La6In2N in Fm-3m, (111) surface, 11.6 Å film by r2SCAN → work function 3.00 eV